DFT results

compound	space group	system	theory	remark	result
Re2WBaN6	Amm2	-	r2SCAN	-	magnetic moment 0.00 μB per atom
Ba3NiC6	P63/m	-	r2SCAN	-	formation energy per atom -0.14 eV atom⁻¹
IrRhMgS4	Imma	temperature: 300	r2SCAN	-	lattice thermal conductivity along [001] at 300 K obtained by solving the BTE with r2SCAN force constants 22.61 W m-1 K-1
Be2PH	P21/c	-	an NMR calculation (GIPAW in r²SCAN-L)	-	largest ³¹P magnetic shielding span (σ_33 − σ_11) 245 ppm
KLiO	Cmce	-	r2SCAN	-	formation energy per atom -1.57 eV atom⁻¹
barium perrhenate	P-3	-	r2SCAN	-	shear modulus G 6 GPa; elastic modulus 15 GPa
NbCu2Na3O6	C2/m	-	a learned potential, harmonic, on a structure that the potential relaxed and DFT didn't	-	MLIP-predicted lowest ω_opt(Γ) (< 0 if imaginary) 58 1/cm; highest zone-centre mode wavenumber from an ML force field neglecting LO/TO splitting 716 1/cm; lowest cell-doubling zone-boundary phonon frequency (MLIP, imaginary modes shown as negative) 50 1/cm; largest imaginary phonon frequency from a machine-learning potential (given as negative, 0 if none) 0 1/cm; highest phonon wavenumber calculated with a machine-learning force field 726 1/cm; average phonon frequency from a machine-learning interatomic potential 317 1/cm
MnPt3O6	Cmmm	temperature: 300	HSE06	without scattering by spins	HSE06 BTE lattice thermal conductivity κ_L in the best-conducting direction at 300 K 43.95 W m-1 K-1; isotopically pure mean κ_L at 300 K (HSE06, BTE) 33.34 W m-1 K-1; lattice thermal conductivity κ_a at 300 K (Boltzmann transport, HSE06 hybrid functional) 32.35 W m-1 K-1; κ_ph,b (300 K, HSE06 BTE) 22.94 W m-1 K-1; lattice thermal conductivity along the c axis at 300 K (BTE, HSE06) 43.95 W m-1 K-1
Cu3Mg2Si	P63/mmc	-	r2SCAN	-	formation energy per atom -0.24 eV atom⁻¹
Hf2YCaN4	R-3m	-	r²SCAN, for the best-conducting or the mean polarisation	-	photon energy at which the interband ε_2 reaches 1 for the best-conducting or the mean polarization 0.44 eV; lowest plasmon resonance energy (max-conductivity or avg. polarization) 1.78 eV
CoSb2-type iridium dinitride	-	-	r2SCAN	-	formation energy per atom 0.31 eV atom⁻¹
Pt2MoO4	C2/c	-	phonons alone in r²SCAN, at 300 K	-	electron mean free path λ at 300 K (r2SCAN) 28.8 nm